DFT results

formula, space group, system, method, remark, result
Ca2LuSbO6, C2/m, -, mBJ, -, me* 0.64 m_e
AgCd2AlSe4, "Cm, No. 8", +3% uniaxial deformation along [100], MN12-SX, -, calculated minimum direct band gap 1.137 eV
Cr4TlGa, "P4/nmm, No. 129", -, DFT (LDA), doubtful: it includes the strain energy of another functional's geometry, formation energy 0.38 eV/atom
C2H7N3O2, "P-1, No. 2", -, HSE06+D3, -, calculated minimum direct band gap 5.227 eV; hole conductivity effective mass (directional harmonic mean) 3.556 m_e